crystal; space group; method; result
tetragonal Cr4Mn3; I4/mmm; r2SCAN; "plasma frequency ωp 3.40 eV; root mean square (RMS) electron velocity on the Fermi surface 3.85 ×10⁵ m/s; ρλ 17.6 ×10⁻¹⁶ Ω m²; minimum plasma frequency 3.22 eV; max. plasma freq. 3.48 eV; resistivity × MFP along the best axis 17.2 ×10⁻¹⁶ Ω m²"
rhombohedral LaNiIr2; R-3m; r2SCAN; "plasma frequency ωp 2.83 eV; root mean square (RMS) electron velocity on the Fermi surface 2.82 ×10⁵ m/s; ρλ 18.5 ×10⁻¹⁶ Ω m²; minimum plasma frequency 2.54 eV; max. plasma freq. 2.97 eV; resistivity × MFP along the best axis 16.9 ×10⁻¹⁶ Ω m²"
Ti2CdC MAX phase; -; r2SCAN; "plasma frequency ωp 4.16 eV; root mean square (RMS) electron velocity on the Fermi surface 4.77 ×10⁵ m/s; ρλ 14.5 ×10⁻¹⁶ Ω m²; minimum plasma frequency 1.79 eV; max. plasma freq. 4.94 eV; resistivity × MFP along the best axis 10.4 ×10⁻¹⁶ Ω m²"
tetragonal Ba2ScPt4Sn3; P-4m2; r2SCAN; "plasma frequency ωp 3.32 eV; root mean square (RMS) electron velocity on the Fermi surface 4.71 ×10⁵ m/s; ρλ 22.1 ×10⁻¹⁶ Ω m²; minimum plasma frequency 2.12 eV; max. plasma freq. 3.78 eV; resistivity × MFP along the best axis 17.3 ×10⁻¹⁶ Ω m²"
YPt7Sb2; I4/mmm; r2SCAN; "plasma frequency ωp 4.43 eV; root mean square (RMS) electron velocity on the Fermi surface 7.29 ×10⁵ m/s; ρλ 19.2 ×10⁻¹⁶ Ω m²; minimum plasma frequency 4.41 eV; max. plasma freq. 4.44 eV; resistivity × MFP along the best axis 19.0 ×10⁻¹⁶ Ω m²"
orthorhombic Ca3Al8; Immm; r2SCAN; "plasma frequency ωp 4.43 eV; root mean square (RMS) electron velocity on the Fermi surface 7.01 ×10⁵ m/s; ρλ 18.5 ×10⁻¹⁶ Ω m²; minimum plasma frequency 2.45 eV; max. plasma freq. 5.81 eV; resistivity × MFP along the best axis 11.3 ×10⁻¹⁶ Ω m²"
monoclinic GaHf6N3; P2_1/m; r2SCAN; "plasma frequency ωp 2.53 eV; root mean square (RMS) electron velocity on the Fermi surface 2.94 ×10⁵ m/s; ρλ 24.0 ×10⁻¹⁶ Ω m²; minimum plasma frequency 1.58 eV; max. plasma freq. 3.25 eV; resistivity × MFP along the best axis 15.5 ×10⁻¹⁶ Ω m²"
La3AgN3; P4/mmm; r2SCAN; "plasma frequency ωp 3.05 eV; root mean square (RMS) electron velocity on the Fermi surface 4.56 ×10⁵ m/s; ρλ 27.0 ×10⁻¹⁶ Ω m²; minimum plasma frequency 2.17 eV; max. plasma freq. 3.40 eV; resistivity × MFP along the best axis 22.5 ×10⁻¹⁶ Ω m²"
orthorhombic Ru3Al2Ge; Cmmm; r2SCAN; "plasma frequency ωp 6.24 eV; root mean square (RMS) electron velocity on the Fermi surface 5.65 ×10⁵ m/s; ρλ 8.57 ×10⁻¹⁶ Ω m²; minimum plasma frequency 5.35 eV; max. plasma freq. 6.75 eV; resistivity × MFP along the best axis 7.34 ×10⁻¹⁶ Ω m²"
hexagonal LiAuSn; P6_3/mmc; r2SCAN; "plasma frequency ωp 6.28 eV; root mean square (RMS) electron velocity on the Fermi surface 10.7 ×10⁵ m/s; ρλ 14.0 ×10⁻¹⁶ Ω m²; minimum plasma frequency 5.57 eV; max. plasma freq. 7.50 eV; resistivity × MFP along the best axis 11.0 ×10⁻¹⁶ Ω m²"
cubic Cs2PdI6; Fm-3m; r²SCAN+rVV10; "plasma frequency ωp 0.39 eV; root mean square (RMS) electron velocity on the Fermi surface 1.86 ×10⁵ m/s; ρλ 700 ×10⁻¹⁶ Ω m²"
tetragonal Zr2Rh2Ag; P4/mbm; r2SCAN; "plasma frequency ωp 3.54 eV; root mean square (RMS) electron velocity on the Fermi surface 3.85 ×10⁵ m/s; ρλ 16.3 ×10⁻¹⁶ Ω m²; minimum plasma frequency 2.70 eV; max. plasma freq. 3.89 eV; resistivity × MFP along the best axis 14.0 ×10⁻¹⁶ Ω m²"
tetragonal Y2PtGa10; I4/mmm; r2SCAN; "plasma frequency ωp 3.70 eV; root mean square (RMS) electron velocity on the Fermi surface 6.57 ×10⁵ m/s; ρλ 27.5 ×10⁻¹⁶ Ω m²; minimum plasma frequency 1.84 eV; max. plasma freq. 4.34 eV; resistivity × MFP along the best axis 20.7 ×10⁻¹⁶ Ω m²"
Zr4CoPdAs2; Pm; r2SCAN; "plasma frequency ωp 2.15 eV; root mean square (RMS) electron velocity on the Fermi surface 2.46 ×10⁵ m/s; ρλ 28.0 ×10⁻¹⁶ Ω m²; minimum plasma frequency 1.94 eV; max. plasma freq. 2.43 eV; resistivity × MFP along the best axis 22.3 ×10⁻¹⁶ Ω m²"
Mg6ZnIn; P4/mmm; r2SCAN; "plasma frequency ωp 7.71 eV; root mean square (RMS) electron velocity on the Fermi surface 11.4 ×10⁵ m/s; ρλ 9.71 ×10⁻¹⁶ Ω m²; minimum plasma frequency 7.55 eV; max. plasma freq. 7.79 eV; resistivity × MFP along the best axis 9.46 ×10⁻¹⁶ Ω m²"
orthorhombic Ti4AgN2; Cmcm; r2SCAN; "plasma frequency ωp 2.73 eV; root mean square (RMS) electron velocity on the Fermi surface 2.91 ×10⁵ m/s; ρλ 20.3 ×10⁻¹⁶ Ω m²; minimum plasma frequency 2.28 eV; max. plasma freq. 3.33 eV; resistivity × MFP along the best axis 14.4 ×10⁻¹⁶ Ω m²"